GGA-PBEsol gives ScAl5N6 (P31m, #157) a conduction-band effective mass of 0.98 m₀.
GGA-PBEsol gives Ba2PI (P-3m1, #164) a conduction-band effective mass of 0.56 m₀.
rev-vdW-DF2 predicts that CsIBr2 (P63/mmc, #194) has a conduction-band effective mass of 0.98 m₀.
rVV10 predicts that VSn2I6 (C2/m, #12) (remark: doubtful) has a conduction-band effective mass of 1.42 m₀.